First-principles data

| compound | case | theory | remark | TS energy shift, covered minus clean surface, gas-referenced [eV] |
|---|---|---|---|---|
| reaction chd* → cyclo[CH2CHCHCHCHCH]* + H* on Ru(0001) precovered with 9.8 O per nm² | 1.02 nm² cell, chd: 1,3-cyclohexadiene | rev-vdW-DF2 | this method missed its lab check on clean surfaces' barriers | 1.29 |
| reaction Mo(N(CH3)2)4* + H* → Mo(N(CH3)2)3* + HN(CH3)2* on Mo(110) precovered with 11.4 H per nm² | lateral cell area: 1.75 nm² | RPBE//rev-vdW-DF2 | the clean surface's cell may differ in width | 1.23 |